Simulation summary

At the LDA+SOC level, ordered Ba0.5Ca0.5AgAs [P-3m1] (under biaxial strain of +1% in the (11-20) plane) shows a strain energy per atom of 1.615 meV atom⁻¹ and a mean in-plane stress σ_∥ (positive = tensile) of 1.104 GPa.

At the PET-MAD-S 1.6 (machine-learned potential) level, B7P2As3Sb2 [R3m] (under biaxial strain of +3.6% in the (11-20) plane) shows a strain energy per atom of 35.67 meV atom⁻¹ and a mean in-plane stress σ_∥ (positive = tensile) of 10.41 GPa.

At the LAK level, NiAs-type MgSe [P6_3/mmc] (under biaxial strain of +3% in the (0001) plane) shows a strain energy per atom of 17.23 meV atom⁻¹ and a mean in-plane stress σ_∥ (positive = tensile) of 4.249 GPa.

At the PET-MAD-S 1.6+D3(BJ) (machine-learned potential) level, HfZrSnS6 [Cm] ((001)-plane biaxial strain: +2%, cell clamped out of plane) shows a strain energy per atom of 8.578 meV atom⁻¹ and a mean in-plane stress σ_∥ (positive = tensile) of 2.955 GPa.

At the LDA level, Ge2Si [P3m1] ((0001)-plane biaxial strain: -2.25%, cell clamped out of plane) shows a strain energy per atom of 15.18 meV atom⁻¹ and a mean in-plane stress σ_∥ (positive = tensile) of -5.270 GPa.

According to PET-MAD-S 1.6 (machine-learned potential), NbTi5C6 [P-3m1] (uniaxially strained by +1.5% along [0001]) has a strain energy per atom of 2.766 meV atom⁻¹ and an applied uniaxial stress (σ > 0 for tension) of 5.823 GPa.

At the rMS-RPBEl level, ordered Mg0.25Cd0.25Zn0.5S [I-42m] (uniaxially strained by -0.75% along [110]) shows a strain energy per atom of 0.341 meV atom⁻¹ and an applied uniaxial stress (σ > 0 for tension) of -0.592 GPa.

According to SevenNet-l3i5 (machine-learned potential), Rb2PdF5 [P4/mmm] (under biaxial strain of +1.2% in the (100) plane) has a strain energy per atom of 0.994 meV atom⁻¹ and a mean in-plane stress σ_∥ (positive = tensile) of 0.623 GPa.

According to PBEsol, MgYScHfO6 [R3] (under biaxial strain of -3.6% in the (0001) plane) has a strain energy per atom of 34.62 meV atom⁻¹ and a mean in-plane stress σ_∥ (positive = tensile) of -13.13 GPa.

At the LDA level, BaSi2 [P4332] (+2% biaxial strain in the (111) plane, other dimensions held) shows a strain energy per atom of 8.845 meV atom⁻¹ and a mean in-plane stress σ_∥ (positive = tensile) of 2.800 GPa.

At the MEAM (force field) level, 10H-SiC [P3m1] (under biaxial strain of +0.5% in the (10-10) plane) shows a strain energy per atom of 0.782 meV atom⁻¹ and a mean in-plane stress σ_∥ (positive = tensile) of 2.394 GPa.

According to SCAN, LiO [C2/m] (-3.6% uniaxial strain along [010], other dimensions held) has a strain energy per atom of 5.673 meV atom⁻¹ and an applied uniaxial stress (σ > 0 for tension) of -5.087 GPa.

According to r2SCAN, ordered Mg0.2Zn0.8Se0.4Te0.6 [R3m] (uniaxially strained by +2% along [1-100]) has a strain energy per atom of 2.125 meV atom⁻¹ and an applied uniaxial stress (σ > 0 for tension) of 1.259 GPa.

According to CAM-B3LYP, InGa2BSb3P [Cm] ((010)-plane biaxial strain: +2%, cell clamped out of plane) (remark: doubtful: the cell isn't fully relaxed) has a strain energy per atom of 10.90 meV atom⁻¹ and a mean in-plane stress σ_∥ (positive = tensile) of 3.333 GPa.

At the PBEsol level, wurtzite GaP [P63mc] (-0.75% biaxial strain in the (10-10) plane) shows a strain energy per atom of 1.329 meV atom⁻¹ and a mean in-plane stress σ_∥ (positive = tensile) of -1.426 GPa.

According to PBEsol, LiCd2GaS4 [I-42m] (under biaxial strain of -1.5% in the (001) plane) has a strain energy per atom of 1.475 meV atom⁻¹ and a mean in-plane stress σ_∥ (positive = tensile) of -0.720 GPa.

According to PBEsol+D3(BJ), moganite (SiO2) (under biaxial strain of +3% in the (100) plane) has a strain energy per atom of 4.890 meV atom⁻¹ and a mean in-plane stress σ_∥ (positive = tensile) of 2.122 GPa.

According to MACE-MPA-0 (machine-learned potential), Li3TaO4 [C2/m] (-1% biaxial strain in the (001) plane) has a strain energy per atom of 1.290 meV atom⁻¹ and a mean in-plane stress σ_∥ (positive = tensile) of -2.185 GPa.

According to LDA, MgAg2GeSe4 [I-4] (uniaxially strained by +1.6% along [100]) has a strain energy per atom of 0.522 meV atom⁻¹ and an applied uniaxial stress (σ > 0 for tension) of 0.444 GPa.

According to HSE06, infinite-layer LaNiO2 (under biaxial strain of -3% in the (100) plane) (remark: doubtful) has a strain energy per atom of 23.83 meV atom⁻¹ and a mean in-plane stress σ_∥ (positive = tensile) of -10.26 GPa.

At the EAM (force field) level, AuCu I (uniaxially strained by -1% along [110]) shows a strain energy per atom of 0.258 meV atom⁻¹ and an applied uniaxial stress (σ > 0 for tension) of -0.564 GPa.

According to r2SCAN, ordered Mg0.4Zn0.6S [R3m] (shear strain of +3.38% between the [1-100] and [11-20] directions) has a strain energy per atom of 2.107 meV atom⁻¹ and a τ of 0.961 GPa.

At the PET-OMat-S (machine-learned potential) level, Hf2SiO [P63/mmc] (+1.5% biaxial strain in the (0001) plane) shows a strain energy per atom of 4.451 meV atom⁻¹ and a mean in-plane stress σ_∥ (positive = tensile) of 2.677 GPa.

At the MACE-MPA-0 (machine-learned potential) level, powellite (CaMoO4) (uniaxially strained by -1% along [001]) shows a strain energy per atom of 0.387 meV atom⁻¹ and an applied uniaxial stress (σ > 0 for tension) of -0.908 GPa.

At the PBEsol level, BaSrMg4Ag6 [P6/mmm] (+4.5% biaxial strain in the (10-10) plane, other dimensions held) (remark: doubtful) shows a strain energy per atom of 31.75 meV atom⁻¹.

At the MACE-MPA-0+D3(BJ) (machine-learned potential) level, rhombohedral BiAlO3 [R3c] (under biaxial strain of +1.6% in the (11-20) plane) shows a strain energy per atom of 4.372 meV atom⁻¹ and a mean in-plane stress σ_∥ (positive = tensile) of 3.787 GPa.

At the BLYP level, chalcopyrite MgSiP2 (uniaxially strained by +1% along [110]) shows a strain energy per atom of 0.608 meV atom⁻¹ and an applied uniaxial stress (σ > 0 for tension) of 0.895 GPa.

According to PET-OMat-S (machine-learned potential), Ta5Ru [Cmmm] (+4.5% uniaxial strain along [100]) has a strain energy per atom of 16.34 meV atom⁻¹ and an applied uniaxial stress (σ > 0 for tension) of 7.107 GPa.

At the r2SCAN level, zinc-blende BeS [F-43m] (under biaxial strain of +3% in the (001) plane) shows a strain energy per atom of 13.25 meV atom⁻¹ and a mean in-plane stress σ_∥ (positive = tensile) of 4.782 GPa.

According to optPBE-vdW, AlBN2 [Pmc2_1] (under biaxial strain of -2.4% in the (100) plane) has a strain energy per atom of 19.79 meV atom⁻¹ and a mean in-plane stress σ_∥ (positive = tensile) of -16.18 GPa.

At the r2SCAN level, ordered In0.4Ga0.6As0.4Sb0.6 [R3m] (under biaxial strain of +0.5% in the (10-10) plane) shows a strain energy per atom of 0.381 meV atom⁻¹ and a mean in-plane stress σ_∥ (positive = tensile) of 0.479 GPa.

At the vdW-DF level, rhombohedral KNbO3 [R3m] (under biaxial strain of +0.5% in the (10-10) plane) shows a strain energy per atom of 0.212 meV atom⁻¹ and a mean in-plane stress σ_∥ (positive = tensile) of 0.607 GPa.